{"formula": "Ti₃TaAl₂", "sg": "P3̄m1, no. 164", "xc": "r2SCAN", "magnitude of the Al quadrupole coupling constant [MHz]": 2.58, "highest ν_NQR(Al) [MHz]": 0.773}
{"formula": "TaNi₄B₂", "sg": "Cmmm, no. 65", "xc": "r2SCAN", "ΔE_f [eV/atom]": -0.39}